Simulation summary

- sapphire (Al2O3), O self-interstitial next to the O self-interstitial, charge +1, spin 1/2, about C1 symmetry, nucleus: Al with 6 O at 1.77 to 2.16 Å, 2.85 Å from the atom with the most spin: r2SCAN on HSE06 geometries (remark: the isotropic part lacks core polarization) isotropic component of the aluminum-27 hyperfine interaction -5.40 MHz, b(²⁷Al) = (A∥ − A_iso)/2 0.87 MHz
- AlN, interstitial H next to an Al vacancy, charge -1, spin 1/2, about Cs symmetry, nucleus: Al with 4 N at 1.87 to 1.90 Å, 1.87 Å from the atom with the most spin: r2SCAN on HSE06 geometries (remark: the isotropic part lacks core polarization) isotropic component of the aluminum-27 hyperfine interaction -26.7 MHz, b(²⁷Al) = (A∥ − A_iso)/2 0.92 MHz